transition-state theory on ωB97M(2)//PBE0-D3(BJ) gives the gas-phase reaction SiH3(OiPr) → SiH2 + iPrOH (remark: not checked against measurements) a log10 of the high-pressure-limit rate constant in s⁻¹ at 200 °C of -22.2, a log10 of the high-pressure-limit rate constant in s⁻¹ at 300 °C of -16.0 and a log10 of the high-pressure-limit rate constant in s⁻¹ at 400 °C of -11.6.

RPBE//rev-vdW-DF2 predicts that the reaction cyclo[CCHCHCCHCH]* → CHCHCCHCHC* on W(110) has an activation energy from the adsorbed reactant of 0.75 eV.